Simulation summary

Within rev-vdW-DF2, Ga3AlTeSeS2 (No. 1) (P1 order with 0% unlike pairs) (remark: doubtful: it relaxed to a cell whose proportions differ from the given one's by over 8%) is found to have an E − E(Cm ordering) of 29.79 meV/atom.

BeZnSe2 (Cc) was studied in DFT (PBEsol) (remark: doubtful: it relaxed to a cell whose proportions differ from the given one's by over 8%), where its E − E(Cm ordering) equals -0.023 meV/atom.

Within hybrid DFT (HSE06), HfZr3Si8 (P-1) (remark: doubtful: it includes the strain energy of another functional's geometry) is found to have an E − E(Cm ordering) of 0.061 meV/atom.

ordered SiS1.5Se0.5 (No. 2) (P-1 order with 0% unlike pairs) was studied in DFT (LDA) (remark: doubtful: it includes the strain energy of another functional's geometry), where its E − E(Cm ordering) equals -1.727 meV/atom.

Ge2Bi2Te5 (No. 1) (P1 order with 44% unlike pairs) was studied in LAK (remark: doubtful: it includes the strain energy of another functional's geometry), where its E − E(Cm ordering) equals 4.198 meV/atom.

Within PET-OMAD-S (machine-learned potential), Sn3Ge3SeS3Te2 (P1) (P1 order with 50% unlike pairs) (remark: doubtful: the cells may differ in a second way, such as a distortion that only some of them made, so their differences needn't come from the stated change) is found to have an E − E(Cm ordering) of 2.783 meV/atom.

hafnium niobium vanadium nitride (Hf2NbVN4) (No. 2) (P-1 order with 60% unlike pairs) was studied in PBEsol+SOC (remark: doubtful: it includes the strain energy of another functional's geometry), where its E − E(Cm ordering) equals -1.197 meV/atom.

Within hybrid DFT (HSE06), Cu2HgSnSSe3 (Aem2) (remark: doubtful: it includes the strain energy of another functional's geometry) is found to have an E − E(Cm ordering) of 39.87 meV/atom.

PbHgCu2S3Se (No. 9) was studied in vdW-DF2 (remark: doubtful: it includes the strain energy of another functional's geometry), where its E − E(Cm ordering) equals -3.125 meV/atom.

NiPt2Ti2ZrGe3 (No. 44) was studied in PET-OMat-S+D3(BJ) (machine-learned potential), where its E − E(Cm ordering) equals -4.318 meV/atom.

HgLi2GeS3Se (No. 9) was studied in DFT (PBEsol), where its E − E(Cm ordering) equals 5.073 meV/atom.

Al2Ga2N2PAs (Amm2) (Amm2 order with 50% unlike pairs) was studied in MACE-MPA-0 (machine-learned potential) (remark: doubtful: it relaxed to a cell whose proportions differ from the given one's by over 8%), where its E − E(Cm ordering) equals -4.614 meV/atom.

the Pt-Ni-Pd compound Pt10NiPd (No. 12) was studied in CHGNet 0.3.0 (machine-learned potential) (remark: doubtful: it relaxed to a cell whose proportions differ from the given one's by over 8%), where its E − E(Cm ordering) equals 35.40 meV/atom.

Sc4AsTeSe3 (P-1) (P-1 order with 39% unlike pairs) was studied in PET-OMAD-S (machine-learned potential), where its E − E(Cm ordering) equals -9.952 meV/atom.

Within hybrid DFT (HSE06), Ag2HgSnS3Se (Pc) (remark: doubtful: it includes the strain energy of another functional's geometry) is found to have an E − E(Cm ordering) of 80.22 meV/atom.

Within PET-OMAD-S+D3(BJ) (machine-learned potential), magnesium cadmium zinc sulfide (Mg2Cd2ZnS5) (No. 1) (P1 order with 50% unlike pairs) is found to have an E − E(Cm ordering) of 1.661 meV/atom.